Simulation summary

compound	system	functional	r(In–O_leaving) [Å]
second intermediate in the aqueous cleavage of the In-O bond of In(OH)2(H2O)-OIn(OH)2(H2O) (a cluster model of In2O3) by two HF	3 further explicit waters, etchant at 1 mol/L, its parts already together, a path on which the metal first binds the new group; at this point: with the bond whole and a new group other than water on the metal	B3LYP-D4/C-PCM	2.183